Simulation summary

Within PET-MAD-S 1.6 (machine-learned potential), a neutral native Ge interstitial (Ge_i) in Ge10SiC (space group Cm) (36-atom cell, chemical potentials of the pure elements) is found to have a formation enthalpy of 1.50 eV. Zr incorporated on the vanadium sublattice (Zr_V) in CsVN2 (cesium vanadium nitride) (space group Fd-3m) (1 out of 8) was studied in r2SCAN+rVV10 (remark: doubtful), where its net spin magnetic moment per cell equals 0.185 Bohr magnetons and its largest local spin magnetic moment μ_spin equals 0.014 Bohr magnetons.